Calculated properties

crystal & symmetry & case & theory & result \\
\hline
SrMg(CO3)2 & R-3c & - & r²SCAN & atomic volume 11.5 Å3/atom \\
(1 1 0) NbSi surface & Pnma, #62 & - & r2SCAN+rVV10 & specific surface energy 1.93 J/m^2 \\
YTa2N4 & Cmcm & neutral N vacancy & GGA-PBEsol & formation energy of a vacancy of the most electronegative species 2.98 eV; M_tot(with vacancy) − M_tot(pristine) 0.00 μ_B \\
(0 0 1) Ir₄Al₁₃ surface & C2/m, #12 & - & r²SCAN & specific surface energy 1.34 J/m^2 \\